Calculated properties

crystal  system  theory  remark  result
a free-standing (001) film of 4 cation layers cut from tetragonal (P42/nmc) Hf0.5Zr0.5O2  indexed on a 3.6 × 3.6 × 5.2 Å cell, Hf and Zr in alternate planes, with 2 H2O taken up on each face per 26 Å² cell  HSE06 on r2SCAN+rVV10 geometries  not checked against measurements; it may have no barrier to the lower form; sensitive to the arrangement of H; only metastable; the k-mesh can miss a band edge  ionization potential (IP) at the face with the higher vacuum level 6.46 eV; ionization energy (IE) on the side with the lower vacuum energy 5.87 eV; electron affinity of the surface with the higher vacuum level 1.26 eV; E_vac − E_CBM on the side where the vacuum level is lower 0.67 eV; calculated bandgap energy (counting any surface states) 5.20 eV
a free-standing (112) film of 4 cation layers cut from tetragonal (P42/nmc) ZrO2  indexed on a 3.6 × 3.6 × 5.2 Å cell, bare  one-shot HSE06 on r2SCAN+rVV10 orbitals and geometries  not checked against measurements; the film left that phase as it relaxed, and what it became depends on the search; the k-mesh can miss a band edge  ionization energy averaged over both surfaces 6.50 eV; mean electron affinity of the two faces 1.57 eV; calculated bandgap energy (counting any surface states) 4.93 eV
freestanding (010)-oriented monoclinic HfO2 (P21/c) thin film with a thickness of 6 cation layers  with 2 NH in place of 2 O per face in a 26 Å² surface unit cell  one-shot HSE06 on r2SCAN+rVV10 orbitals and geometries  not checked against measurements; sensitive to the arrangement of H; the k-mesh can miss a band edge  ionization energy averaged over both surfaces 6.49 eV; mean electron affinity of the two faces 1.07 eV; calculated bandgap energy (counting any surface states) 5.41 eV